{"compound": "ZrHfSbAs", "space_group": "P6_3mc, #186", "method": "r2SCAN", "DOS within ~0.4 eV of EF [states/eV per atom]": 0.287, "ΔE relative to the P-6m2 configuration [meV per atom]": -1.009}
{"compound": "Nb3WS7Te", "space_group": "Pm, #6", "system": "(001) plane strained biaxially by +2.4%", "method": "r2SCAN+rVV10", "DOS within ~0.4 eV of EF [states/eV per atom]": 0.537, "strain energy [meV per atom]": 16.47, "avg. in-plane stress (+ = tension) [GPa]": 5.374}
{"compound": "Mo3NbS7Se", "space_group": "P3m1, #156", "method": "r2SCAN", "DOS within ~0.4 eV of EF [states/eV per atom]": 0.202}
{"compound": "NbCrN2", "space_group": "Cm, #8", "method": "vdW-DF-cx", "DOS within ~0.4 eV of EF [states/eV per atom]": 0.302, "highest spin moment of any atom [μB]": 2.146}
{"compound": "Sn2Ta2NiCo6", "space_group": "P3m1, #156", "method": "BEEF-vdW", "DOS within ~0.4 eV of EF [states/eV per atom]": 1.185}
{"compound": "NiVAs", "space_group": "Pnma, #62", "system": "uniaxial strain ∥ [100]: +3%", "method": "MGGAC", "DOS within ~0.4 eV of EF [states/eV per atom]": 0.563}
{"compound": "In3AsSb2", "space_group": "P-3m1, #164", "system": "uniaxial strain ∥ [0001]: -0.8%", "method": "r2SCAN", "DOS within ~0.4 eV of EF [states/eV per atom]": 0.500, "strain energy [meV per atom]": 0.321, "applied uniaxial stress (σ > 0 for tension) [GPa]": -0.417}
{"compound": "Ni12Fe3Mn", "space_group": "P4/mmm, #123", "method": "HISS", "DOS within ~0.4 eV of EF [states/eV per atom]": 0.137, "near-EF spin polarization [%]": 41.56, "highest spin moment of any atom [μB]": 4.062}
{"compound": "Ru2MnAs", "space_group": "P4/mmm, #123", "system": "120-degree spiral spin configuration", "method": "PBEsol", "DOS within ~0.4 eV of EF [states/eV per atom]": 0.730, "highest spin moment of any atom [μB]": 3.129}
{"compound": "Zn4AgCu3Hf4Mg4", "space_group": "P-43m, #215", "method": "WC+SOC", "remark": "doubtful", "DOS within ~0.4 eV of EF [states/eV per atom]": 0.382}
{"compound": "Zr4Ta2SiC4", "space_group": "C2/m", "system": "at 4 GPa", "method": "v2-sregTM", "DOS within ~0.4 eV of EF [states/eV per atom]": 0.327}
{"compound": "Co4Sc5Sb", "space_group": "P4/mmm, #123", "system": "opposite spins on successive (110) layers", "method": "HSE06", "DOS within ~0.4 eV of EF [states/eV per atom]": 0.421, "highest spin moment of any atom [μB]": 1.517}
{"compound": "Pd4SrO8", "space_group": "R-3m, #166", "system": "(0001) plane strained biaxially by -1.5%", "method": "r2SCAN", "remark": "doubtful: the average over energy may be far from the value at the Fermi level itself, and can even change the other way", "DOS within ~0.4 eV of EF [states/eV per atom]": 0.813}
{"compound": "CoCrCaC2", "space_group": "I-4m2, #119", "system": "120-degree spiral spin configuration", "method": "rVV10", "DOS within ~0.4 eV of EF [states/eV per atom]": 0.726, "magnetic energy difference ΔE vs. the FM-start calculation [meV per Cr atom]": 3.916}
{"compound": "Fe2Ba3GeO9", "space_group": "P-3m1, #164", "method": "r2SCAN", "remark": "doubtful", "DOS within ~0.4 eV of EF [states/eV per atom]": 0.240}
{"compound": "Co2Ge (dicobalt germanide)", "space_group": "Pnma, #62", "system": "uniaxial strain ∥ [010]: -1.6%", "method": "PBEsol", "DOS within ~0.4 eV of EF [states/eV per atom]": 1.110, "near-EF spin polarization [%]": -18.17, "highest spin moment of any atom [μB]": 0.539, "strain energy [meV per atom]": 2.019, "applied uniaxial stress (σ > 0 for tension) [GPa]": -3.664}